formula	symmetry	functional	average interband contribution to Im(ε) in the 800–2500 nm range
Cr$_3$Mn$_4$V	Pmmm	r2SCAN	12